Computed values

Within one-shot HSE06 on r2SCAN+rVV10 orbitals and geometries, a slab model of the tetragonal HfO2 (101) surface (P42/nmc, free-standing, 5 cation layers) (planes indexed using lattice constants 3.6, 3.6, 5.2 Å, after adsorption of 4 H2O on each face of the 45 Å² cell) (remark: not checked against measurements; it may have no barrier to the lower form; only metastable) is found to have an energy relative to the bulk monoclinic (P21/c) phase and free H2O at 0 K of 75.4 meV per cation.